At the AM05 level, Sr2ZrTiO6 [I4/m, no. 87] (remark: doubtful: the cell and its end members may not have kept one structure) shows an excess enthalpy over a mechanical mixture of I4/mcm SrTiO3 and I4/mcm SrZrO3 of 9.970 meV atom⁻¹.